Computed values

PET-OMat-S (machine-learned potential) predicts that Pd4FePt3 (I4/mmm) has a C44 of 79.35 GPa.

Measurements on TiO2 (phase not stated) find a band gap of 3.2 eV (pure). PBE predicts that fluorite TiO2 (Fm-3m) has a theoretical band gap of 1.19 eV.

PBEsol gives BiVSe$_4$ (P2$_1$/m, no. 11) (input structure in space group P21/m) a total energy with respect to the Cmcm structure of -11.03 meV/atom.

PET-OMAD-S (machine-learned potential) predicts that BeTe (F-43m) has an E$_f$ of -0.35 eV atom⁻¹.

PET-MAD-S 1.6 (machine-learned potential) gives NiZnGa$_2$ (P$\bar{3}$m1, no. 164) (at 2 GPa) a lowest ω$_{opt}$(Γ) (< 0 if imaginary) of 109.9 cm-1.

rSCAN predicts that a nanosheet of TiSeTe (remark: doubtful) has a WF of 5.17 eV.

PBE predicts that hcp rhenium ((11$\bar{2}$0)-plane biaxial strain: +3%) has a DOS near E$_F$ (about ±0.2 eV) of 0.856 states/eV per atom, an energy relative to the unstrained structure of 53.76 meV/atom and an average in-plane stress (σ$_{xx}$ + σ$_{yy}$)/2 (tensile > 0) of 18.37 GPa.

HSE06@PBE predicts that KLiAu$_2$S$_2$ (Amm2, no. 38) (+1.6% equibiaxial strain in (001), other strain components zero) has a theoretical minimum direct band gap of 2.989 eV.